At the one-shot HSE06 on r2SCAN+rVV10 orbitals and geometries level, a free-standing (0001) film of 3 cation layers cut from wurtzite (P63mc) ZnO (2×2 cell, with 1 × (O²⁻ added on the positive face and O²⁻ taken off on the negative face) per 36 Å² cell) (remark: not checked against measurements; the k-mesh can miss a band edge) shows a depth of the bulk conduction band minimum below the vacuum level of the positive polar face of 5.16 eV and an electron affinity from the bulk CBM at the negative polar surface of 5.31 eV.
At the HSE06 on r2SCAN+rVV10 geometries level, a free-standing (011) slab of polar orthorhombic (Pca21) ZrO2 with 8 cation layers (ε_biaxial = -3%, 1 OH⁻(ads) on P+ and 1 H⁺(ads) on P− per cell of area 36 Å², polar axis ∥ [001]) (remark: not checked against measurements; it may have no barrier to the lower form; sensitive to the arrangement of H; only metastable; the k-mesh can miss a band edge) shows a depth of the bulk conduction band minimum below the vacuum level of the positive polar face of 2.51 eV and an electron affinity from the bulk CBM at the negative polar surface of 1.27 eV.
At the one-shot HSE06 on r2SCAN+rVV10 orbitals and geometries level, a freestanding (101)-oriented monoclinic Hf0.5Zr0.5O2 (P21/c) thin film with a thickness of 5 cation layers (alternately stacked hafnium and zirconium planes, uncoated) (remark: not checked against measurements; the k-mesh can miss a band edge) shows an EEA from the bulk CB edge on the high-vacuum-level side of the film of 2.58 eV and an electron affinity measured from the bulk EC to the lower of the two surface vacuum levels of 1.89 eV.
According to r2SCAN+rVV10, a free-standing (111) slab of polar orthorhombic (Pca21) HfO2 with 8 cation layers (P ∥ c, 4 H2O(ads) per face and 1 H⁺ transferred (+ face → − face) per 45 Å² cell) (remark: not checked against measurements; the lowest empty level may be a vacuum state; some molecules are loosely bound and turn easily; sensitive to the arrangement of H; the k-mesh can miss a band edge) has an electron affinity E_vac − EC on the side with positive bound polarization charge of 1.68 eV, an E_vac − E_CBM at the negative polar face of 0.49 eV and a theoretical band gap (counting any surface states) of 4.5 eV.
According to one-shot HSE06 on r2SCAN+rVV10 orbitals and geometries, an unsupported (112) thin film of I41/amd anatase TiO2 with a thickness of 6 metal-atom layers (1 NH3 adsorbed on each surface per 29 Å² cell) (remark: not checked against measurements; sensitive to the arrangement of H; one-shot gaps come out too wide in this compound; the k-mesh can miss a band edge) has a bulk-referenced electron affinity (average of the two surfaces) of 2.91 eV.
According to r2SCAN+rVV10, a (001) slab in vacuum with 6 cation layers cleaved from bulk θ-Al2O3 (space group C2/m) (11.8 × 2.9 × 5.6 Å cell setting, 2×1 lateral supercell, uptake of 3 HF per 34 Å² of each surface) (remark: not checked against measurements; some molecules are loosely bound and turn easily; sensitive to the arrangement of H; the k-mesh can miss a band edge) has a bulk-referenced electron affinity (average of the two surfaces) of 2.95 eV.